Al3Sc (Pm-3m), randomly placed Ge atoms on Al sites, 12.0 per 100 lattice sites, or 16% of the Al sites by PBEsol -> shortest Ge–Ge distance 2.83 Å, minimum interatomic distance r_min for Ge-Sc pairs 2.72 Å, minimum interatomic distance r_min for Ge-Al pairs 2.78 Å, shortest Sc–Sc distance 3.79 Å, minimum interatomic distance r_min for Sc-Al pairs 2.82 Å, shortest Al–Al distance 2.80 Å